Calculated properties

We ran r²SCAN on AlLi2NaF6 in Pna21 and found that its formation energy is -3.4 eV per atom. When YNaRb2Cl6 in Fm-3m is calculated with HSE06, the calculated band gap is 6.5 eV. When iron(III) oxide (Fe2O3) in C2/c is calculated with r2SCAN+U, the magnetic moment is 0.5 μB per atom. Experimentally, Fe2O3 (γ, defect spinel, Fd-3m) has a saturation moment per atom of 0.5 μB. When ScO(OH) in Cmc21 is calculated with r2SCAN+rVV10, the formation energy is -2.8 eV per atom. Measurements on ScO(OH) (orthorhombic) find a formation enthalpy of -1093.3 kJ/mol (298 K). We ran r²SCAN on U10C2S3 in P-3m1 and found that its formation energy is -0.7 eV per atom. When ZnCoH3 in Pm-3m is calculated with r2SCAN linear response, mean field, the mean-field Néel temperature by linear response is 1162 K. When Li3Fe3Te2O12 in P2 is calculated with r²SCAN, the formation energy is -1.6 eV per atom. We ran r2SCAN+D4 on TaSbO3 in I-4 and found that its formation energy is -2.2 eV per atom. We ran r2SCAN+U on SrCaMn2O6 in Pmc21 and found that its formation energy is -2.5 eV per atom. We ran r2SCAN+U+rVV10 on VIBr2 in P-1 (remark: the magnetic order is undecided) and found that its largest atomic moment is 1.88 μB, its magnetisation is 0.19 T and its lead of parallel spins over the best other order is 0.0 meV per magnetic atom. We ran PBE on Ta2Al in Cmmm and found that its magnetic moment is 0.0 μB per atom. We ran vdW-DF3-opt2 on lanthanum oxybromide (LaOBr) in P4/nmm and found that its formation energy is -3.2 eV per atom.